In5AlP3As3 (P3m1); DFT-PBEsol; cell parameter a: 4.178 Å; unit cell dimension c: 20.48 Å
ordered In0.75Ga0.25Se0.5S0.5 (Pm); r2SCAN+D3(BJ); computed E_gap: 1.05 eV
Cu4Zn (I4/m); PET-OMat-S (machine-learned potential); mean atomic volume: 12.2 Å³/atom
Li4NF (I41/a); DFT-PBE (remark: doubtful: it includes the strain energy of another functional's geometry); heat of formation: -1.18 eV/atom